## P on Se's site in free-standing monolayer PdSe2 (pentagonal)
r2SCAN+rVV10 results
remark: not checked against measurements
formation energy when neutral (from black P and solid Se): 0.60 eV

## N on Se's site beside N on Se's site in the same plane in free-standing monolayer 2H-WSe2
HSE06 hybrid DFT results
remark: not checked against measurements
formation energy when neutral (from N2 gas and solid Se): 2.97 eV

## Ge_Se point defect in suspended monolayer 2H-MoSe2
HSE06 hybrid DFT results
remark: a lower bound, as the guest's own compounds aren't counted; not checked against measurements
formation energy when neutral (Mo-rich, with Ge from diamond-structure Ge): 1.85 eV
formation energy when neutral (Se-rich, with Ge from diamond-structure Ge): 3.00 eV

## H_S point defect in suspended monolayer 2H-WS2
HSE06 hybrid DFT results
remark: not checked against measurements
formation energy when neutral (from H2 gas and α-S): 2.90 eV

## Sn-for-Si substitution in a freestanding monolayer of MoSi2N4
r2SCAN+rVV10 results
remark: not checked against measurements
formation energy when neutral (from α-Sn and diamond-structure Si): 4.30 eV

## a vacancy of Mo beside an adatom of H in free-standing monolayer 2H-MoTe2
r2SCAN+rVV10 results
remark: the same atoms are lower as another defect; a lower bound, as the guest's own compounds aren't counted; not checked against measurements
formation energy when neutral (Mo-rich, with H from H2 gas): 3.93 eV
formation energy when neutral (Te-rich, with H from H2 gas): 3.27 eV

## Re on Ti's site in free-standing monolayer TiS3
r2SCAN+rVV10 results
remark: depends on the cell's size; a lower bound, as the guest's own compounds aren't counted; not checked against measurements
formation energy when neutral (Ti-rich, with Re from hcp Re): 3.99 eV
formation energy when neutral (S-rich, with Re from hcp Re): -0.48 eV

## neighbouring Ge_B + V_N pair in unsupported monolayer h-BN
rev-vdW-DF2 results
remark: a lower bound, as the guest's own compounds aren't counted; not checked against measurements
formation energy when neutral (B-rich, with Ge from diamond-structure Ge): 5.42 eV
formation energy when neutral (N-rich, with Ge from diamond-structure Ge): 5.42 eV